[PBEsol ΔSCF on r2SCAN+rVV10 geometries] OH- and NH-covered beta-phase Si3N4(0001) (6.0 and 6.0 per nm², respectively), Hf atom (in C12H33HfN4; bonded to 4 N, and to O of the surface) of reacted Hf(NEtMe)4 (turned into C12H33HfN4 (with H from the slab, on O)), at a coverage of 0.67/nm² (remark: its lab check passed, but had no case like this; the surface is metastable, as it has a lower form; its calibration, in a metal, may not carry over; other products may be lower; less sure for a transition metal in a compound): core-level Hf 4f7/2 binding energy (from the vacuum level of the adsorbate-free surface, calibrated to one measured line) = 21.03 eV
[HSE06 ΔSCF on r2SCAN+rVV10 geometries] hydroxylated monoclinic HfO2(-111), with 2.3 terminal OH and 2.3 bridging OH per nm², surface Hf atom (bonded to 6 O, and to F of the adsorbate; 1.8 Å below the adsorbate-free surface's top heavy atom; one of 2 alike) beside intact adsorbed TiF4, coverage 0.76 per nm² (remark: its lab check passed, but had no case like this; its calibration, in a metal, may not carry over; less sure for a transition metal in a compound): core-level Hf 4f7/2 binding energy (from the vacuum level of the adsorbate-free surface, calibrated to one measured line) = 21.52 eV
[RPBE ΔSCF on r2SCAN+rVV10 geometries] bare Ru(0001) slab, Hf atom (bonded to 4 N, and to 2 Ru of the surface) of intact adsorbed Hf(NEt2)4, at a coverage of 0.63/nm² (remark: its lab check passed, but had no case like this; its calibration, in a metal, may not carry over; less sure for a transition metal in a compound): core-level Hf 4f7/2 binding energy (from the Fermi level, calibrated to one measured line) = 15.17 eV
[HSE06 ΔSCF on r2SCAN+rVV10 geometries] bare Si0.5Ge0.5(100), with buckled dimers (p(2×2)), Hf atom (bonded to 3 N and 5 C, and to Ge of the surface) of intact adsorbed HfCp(NMe2)3, coverage 0.82 per nm² (remark: its lab check passed, but had no case like this; one random arrangement of the alloy; partly dissociated, with a bond stretched by over 18%; its calibration, in a metal, may not carry over; at best metastable, as a reacted form is lower; less sure for a transition metal in a compound): core-level Hf 4f7/2 binding energy (from the vacuum level of the adsorbate-free surface, calibrated to one measured line) = 20.71 eV